Crystal	Symmetry	System	Theory	Remark	Result
SnTaVS6	Cm	2D sheet, 2L	DFT-LDA	doubtful	work function 5.99 eV
Ga2Al3PAs4	R3m	-	PET-MAD-S 1.6 (machine-learned potential)	-	lowest optical phonon at the zone centre (negative if imaginary) 49.54 cm⁻¹